First-principles data

Zn2TeSe (Cm, no. 8) / r²SCAN+rVV10 and r²SCAN / C44 33.5 GPa / C55 28.4 GPa / C66 21.0 GPa / C15 3.2 GPa / C25 7.8 GPa / C35 -11.7 GPa